[GW (G0W0 from PBE)] wurtzite AlP (P63mc), -2% uniaxial strain along [1-100]: calculated minimum direct energy gap = 3.333 eV; vs experiment: unstrained AlP (F-43m): smallest direct gap = 3.56 eV (300 K)
[PBE+D3(BJ)] tetragonal ordered Ga0.5Al0.5Sb (P-4m2, tetragonal): calculated VBM–CBM gap = 0.5 eV
[PBEsol] hexagonal MnRhGe (P-62m, hexagonal): lattice parameter a = 6.478 Å, c = 3.553 Å, density = 8.891 g/cm^3, mean nearest-neighbour (NN) spacing = 2.506 Å, smallest first-neighbour distance of rhodium = 2.438 Å, maximum first-shell bond length around rhodium = 2.442 Å; vs experiment: a = 6.55, c = 3.56 Å (C22 type)
[PBEsol] trigonal Cu2InAlO4 (P-3m1, trigonal): electron band mass = 0.54 m_e
[MACE-MPA-0 (machine-learned potential)] cubic ordered InSb0.25As0.75 (P-43m, cubic): volume = 31 Å3/atom
[r2SCAN] TaRu2Al (P4/mmm), +5.4% shear strain between [100] and [001] (remark: without LO-TO splitting): maximum zone-center phonon frequency (no LO-TO splitting) = 374 1/cm
[PBEsol] rhombohedral CdZnAsI (R3m, rhombohedral), (0001)-plane biaxial strain: -3%: volume = 29 Å3/atom
[PBEsol] monoclinic Mn2Cu3 (C2/m, monoclinic): lattice parameter a = 8.520 Å, cell length b = 2.609 Å, c = 6.253 Å, density = 8.365 g/cm^3, mean nearest-neighbour (NN) spacing = 2.535 Å, angle β between the conventional lattice vectors a and c = 120.9 deg